First-principles data

Crystal & Space group & Case & Functional & Remark & Result \\
\hline
neutral Mo atom interacting with a neutral Ta atom in vacuum & - & lowest-energy electronic solution found, vs. two non-interacting atoms & scalar-relativistic r2SCAN & not checked against measurements; lacks spin-orbit coupling, which matters here & interaction energy (1.8 Å apart) -1.622 eV; interaction energy (2 Å apart) -3.303 eV \\
adsorbed CH2CHCH2 on the (111) surface of platinum & - & 1.29 nm² surface supercell & rev-vdW-DF2 & - & mean formation energy per adsorbate (5.4 per nm², against CH4(g) and H2(g)) 2.47 eV; mean formation energy per adsorbate (6.2 per nm², against CH4(g) and H2(g)) 2.80 eV \\
amorphous InGaZnO4 of low density (5.24 g/cm³) & - & Ga atom (bonded to 4 O; 3.41 Å from the defect) at an O vacancy holding two H (charge 0; as two H on metals; the missing O was bonded to 2 In and 2 Zn; nearest metals In at 1.9 Å, In at 2.2 Å, Zn at 2.3 Å, Zn at 2.3 Å and Ga at 3.4 Å) & LAK on r2SCAN geometries & such values missed their lab check; a learned potential made the glass & quadrupole coupling C_Q of ⁷¹Ga 24.0 MHz \\
phenol adsorbed on amorphous Al2O3 with 7.2 OH per nm² & - & molecular adsorption, coverage 0.90 nm⁻² & r2SCAN+rVV10 & one small patch, and a learned potential made the glass; the surface is metastable, as it has a lower form & net Bader charge on the adsorbate -0.01 e; vacuum level shift on adsorption -0.28 eV \\
H_i defect in amorphous Ga-Zn oxide, cation ratio Ga:Zn = 1:5 & - & charge -1, hydroxyl O bonded to Zn at 2.02, 2.08 and 2.15 Å, next O at 2.4 Å from H & r²SCAN & a learned potential made the glass; this method's wavenumbers just missed their lab check & harmonic O-H stretch wavenumber 3625 cm-1; O-H bond length 0.973 Å; Bader charge of H 0.58 e \\
W(110) (clean surface) & - & C atom (in C2H6Al; bonded to 3 H and Al) of the adsorbed product of the step AlMe3 → AlMe2* + Me*, areal coverage of 0.88 per square nanometer & PBEsol ΔSCF on r2SCAN+rVV10 geometries & its lab check passed, but had no case like this; the product may have lower forms & core-level C 1s binding energy (from the Fermi level, calibrated to one measured line) 283.38 eV \\
Ta3N5 (tantalum(V) nitride) & Cmcm & Cu interstitial (Cu_i) & DD-RSH-CAM & a lower state may be missing; this method missed its lab check on levels & emission width at 300 K (electron capture at charge +2) 0.53 eV \\
amorphous SiO2 on amorphous InGaZnO4 & - & added F atom (bonded to 2 In at 2.10 to 2.17 Å with an angle of 175°; 1.3 Å into the amorphous InGaZnO4 from the interface) at an O vacancy with added 2 F (charge 0; 1.3 Å into the amorphous InGaZnO4 from the interface) in a stack & PBEsol ΔSCF on HSE06 geometries & atoms' shifts narrowly missed their lab check; one small model of the interface & core-level F 1s binding energy (from the valence band maximum of amorphous InGaZnO4, calibrated to one measured line) 683.35 eV \\
beta-Si3N4 & P63/m & As on Si's site, net spin 1 μB at charge 0 and 0 μB at charge -1, in a metastable form at charge 0 & HISS & it has rearranged away from the named sites; one charge is never the lowest (negative U); such values missed their lab check & emission width at 0 K (electron capture at charge 0) 0.71 eV; emission width at 0 K (hole capture at charge -1) 0.69 eV \\
gas-phase dissociative electron attachment e⁻ + CaMe → Ca + CH3⁻ & - & - & PBE0-D3(BJ)//ωB97X-D3(BJ) & not checked against measurements & thermochemical threshold energy at 0 K 1.66 eV \\
surface of dried amorphous SiO2, with exposed Si atoms under strain and 1.4 free OH per square nanometre & - & C atom (bonded to H, N and C) of intact adsorbed pyrrole, areal coverage of 0.69 per square nanometer & r2SCAN ΔSCF on r2SCAN+rVV10 geometries & not checked against measurements; one small patch, and a learned potential made the glass; the surface is metastable, as it has a lower form; less sure, as electrons probably drifted into a level that the hole pulls down & core-level C 1s binding-energy shift (relative to C bonded to H, N and C in gaseous pyrrole) 1.94 eV; final-state (screening) part of the C 1s shift (relative to C bonded to H, N and C in gaseous pyrrole) -0.93 eV \\
WO2Cl2 + SiI3 → WO2Cl + SiClI3 reaction with all species adsorbed on the Si-terminated (112) surface of the tetragonal phase of WSi2 & - & - & harmonic transition-state theory on rev-vdW-DF2 & this method missed its lab check on barriers; an adsorbate has partly split; only an estimate, as no saddle converged; further bonds break past the saddle & log10 of the backward rate constant in s⁻¹ (300 °C, per site at unit coverages) 4.6 \\
4H-silicon carbide & - & H interstitial neighboring an O interstitial (H_i–O_i), minimum-energy configuration at every charge state & DD-r2SCAN & not checked against measurements & relaxation volume (charge +1, Fermi level at the valence band top) 11.3 Å³; relaxation volume (charge +1, Fermi level at the conduction band bottom) 11.7 Å³; slope of the formation energy with tensile biaxial strain in the (001) plane (charge +1, Fermi level at the valence band top) -368 meV/%; slope of the formation energy with tensile strain under uniaxial stress along [100] (charge +1, Fermi level at the valence band top, minimum over orientations) -191 meV/%; slope of the formation energy with tensile strain under uniaxial stress along [100] (charge +1, Fermi level at the valence band top, maximum over orientations) -57 meV/% \\
gas-phase oxidative addition Rh(acac)(CO) + N2H4 → Rh(acac)(NH2)2(CO) & - & acac: acetylacetonate & ωB97X-D3(BJ) & - & Hirshfeld charge on the Rh in the product 0.51 e \\
gaseous W(CO)4(PF3) & - & name: tetracarbonyl(trifluorophosphine)tungsten & ωB97M-V//ωB97X-D3(BJ) & not checked against measurements & vertical electron affinity 1.98 eV; adiabatic electron affinity 2.24 eV; anion vertical detachment energy 2.54 eV \\
neutral O atom interacting with a neutral W atom in vacuum & - & lowest-energy electronic solution found, vs. two non-interacting atoms & scalar-relativistic Hartree-Fock & not checked against measurements & interaction energy (0.5 Å apart) 869.7 eV; interaction energy (0.6 Å apart) 475.9 eV; interaction energy (0.7 Å apart) 265.2 eV \\
tetragonal (P42/nmc) ZrO2 with Si on 12.5% of the cation sites, the dopants occupying adjacent cation planes in turn, normal to the c axis of the polar phase & - & Zr28Si4O64 supercell, cell shape and volume relaxed to zero stress & GGA-PBEsol & not checked against measurements & calculated band gap (counting any defect levels) 3.94 eV \\
Ti5Si3 (pentatitanium trisilicide) & P63/mcm & Si-site vacancy (V_Si) & RPBE + transition-state theory with r2SCAN vibrations & the same calculation in r2SCAN missed its lab check on diffusion in compounds & log10 of the defect's own diffusion coefficient in cm²/s at 300 °C (along c) -19.7 \\
Ti substitutional at the Zr site of freestanding single-layer 1T-ZrSe2 & - & - & HSE & such sites, shapes and spins missed their lab check & net spin moment (charge +2) 0.0 μB; distance from the Ti atom to its nearest neighbour, Se (charge +2) 2.38 Å; Bader charge of the Ti atom (charge +2) 1.74 e; net spin moment (charge 0) 0.0 μB; distance from the Ti atom to its nearest neighbour, Se (charge 0) 2.58 Å; Bader charge of the Ti atom (charge 0) 1.81 e \\
O-site F dopant in a-Ga2O3 & - & O site originally coordinated by three Ga at 1.83, 1.90 and 1.93 Å, Fermi level at the CBM, relative to ½F2 and ½O2 & HISS & a learned potential made the glass; not checked against measurements; one site in one model & formation energy (charge +1) 1.05 eV \\
a-TiO2 with an OH site density of 4.1 sites/nm² & - & reaction Mo(MeCp)(CO)2(NO) → Mo(MeCp)(CO)(NO)* + CO (Mo(MeCp)(CO)2(NO) = dicarbonyl(methylcyclopentadienyl)(nitrosyl)molybdenum), cell footprint 1.46 nm², gas pressure set to 10 Pa & transition-state theory on r2SCAN+rVV10 & this method missed its lab check on sticking probabilities; one patch of a glass that a learned potential made; with estimated vibrations & log10 of the net rate per site in s⁻¹, ignoring competing reactions (150 °C) -7.2; log10 of the net rate per site in s⁻¹, ignoring competing reactions (250 °C) -6.2; log10 of the net rate per site in s⁻¹, ignoring competing reactions (350 °C) -5.6; log10 of the net rate per site in s⁻¹, ignoring competing reactions (450 °C) -5.1 \\
the reaction cyclo[C(CHCH2)CCCHCH]* → cyclo[C(CHCH)CCCHCH]* + H* on Si-terminated NiSi2(111) & - & - & RPBE//rev-vdW-DF2 & not checked against measurements & reaction energy (each species adsorbed separately) 0.07 eV \\
protolytic elimination of H2 from IrH(CO)4 + HCl to form IrCl(CO)4 in the gas phase & - & - & PBE0-D3(BJ)//ωB97X-D3(BJ) & the same calculation in ωB97M-V missed its lab check on transition metals' reaction enthalpies & reaction enthalpy at 298 K 21.5 kJ/mol \\
reaction Rh(acac)(cod)(g) + 3/4 CH3OH(g) → Rh(s) + CH2CO(g) + 5 C2H4(g) + 7/4 CO(g) & - & acac: acetylacetonate, cod: 1,5-cyclooctadiene & RPBE//rev-vdW-DF2 & this method missed its lab check, putting depositions too far uphill & electronic reaction energy 4.20 eV; reaction free energy with each gas at 1 bar (200 °C) -1.35 eV; reaction free energy with each gas at 1 bar (300 °C) -2.38 eV; reaction free energy with each gas at 1 bar (400 °C) -3.39 eV \\